DFT results

Task: estimate the DFT-r2SCAN result for orthorhombic CaSc₄S₆ in No. 63.
Answer: optical absorption per unit volume of a small spherical particle in water between 400 and 700 nm 4.9 μm²/μm³ and optical absorption per unit volume of a small spherical particle in water between 700 and 1350 nm 22 μm²/μm³

Q: What does DFT-r2SCAN give for tetragonal NiCuZn₂ in No. 123?
A: The optical absorption per unit volume of a small spherical particle in water between 400 and 700 nm is 22 μm²/μm³ and the optical absorption per unit volume of a small spherical particle in water between 700 and 1350 nm is 3.7 μm²/μm³.

Q: What does DFT-r2SCAN give for orthorhombic Ca₃AgGe₃ in No. 63?
A: The optical absorption per unit volume of a small spherical particle in water between 400 and 700 nm is 15 μm²/μm³ and the optical absorption per unit volume of a small spherical particle in water between 700 and 1350 nm is 5.0 μm²/μm³.

Q: What does DFT-r2SCAN give for cubic Pd₇Ge in No. 225?
A: The optical absorption per unit volume of a small spherical particle in water between 400 and 700 nm is 15 μm²/μm³ and the optical absorption per unit volume of a small spherical particle in water between 700 and 1350 nm is 3.3 μm²/μm³.

Task: estimate the r²SCAN+rVV10 result for tetragonal Cs₂Ag₂Br₅ in No. 123.
Answer: optical absorption per unit volume of a small spherical particle in water between 400 and 700 nm 3.6 μm²/μm³ and optical absorption per unit volume of a small spherical particle in water between 700 and 1350 nm 20 μm²/μm³

Task: estimate the DFT-r2SCAN result for monoclinic LaNiAu in No. 12.
Answer: optical absorption per unit volume of a small spherical particle in water between 400 and 700 nm 19 μm²/μm³ and optical absorption per unit volume of a small spherical particle in water between 700 and 1350 nm 5.4 μm²/μm³

Q: What does DFT-r2SCAN give for La2PdAu in Pmc21?
A: The optical absorption per unit volume of a small spherical particle in water between 400 and 700 nm is 22 μm²/μm³ and the optical absorption per unit volume of a small spherical particle in water between 700 and 1350 nm is 6.2 μm²/μm³.

Q: What does DFT-r2SCAN give for tetragonal La₃Sn in No. 139?
A: The optical absorption per unit volume of a small spherical particle in water between 400 and 700 nm is 16 μm²/μm³ and the optical absorption per unit volume of a small spherical particle in water between 700 and 1350 nm is 4.6 μm²/μm³.

Task: estimate the DFT-r2SCAN result for hexagonal ScMg₆Ag in No. 187.
Answer: optical absorption per unit volume of a small spherical particle in water between 400 and 700 nm 16 μm²/μm³ and optical absorption per unit volume of a small spherical particle in water between 700 and 1350 nm 3.2 μm²/μm³

Task: estimate the DFT-r2SCAN result for hcp Y in No. 194.
Answer: optical absorption per unit volume of a small spherical particle in water between 400 and 700 nm 18 μm²/μm³ and optical absorption per unit volume of a small spherical particle in water between 700 and 1350 nm 6.1 μm²/μm³

Task: estimate the DFT-r2SCAN result for trigonal YMgAl₄ in No. 164.
Answer: optical absorption per unit volume of a small spherical particle in water between 400 and 700 nm 8.8 μm²/μm³ and optical absorption per unit volume of a small spherical particle in water between 700 and 1350 nm 3.1 μm²/μm³

Task: estimate the DFT-r2SCAN result for orthorhombic Cu₁₁Ga₃ in No. 38.
Answer: optical absorption per unit volume of a small spherical particle in water between 400 and 700 nm 28 μm²/μm³ and optical absorption per unit volume of a small spherical particle in water between 700 and 1350 nm 1.6 μm²/μm³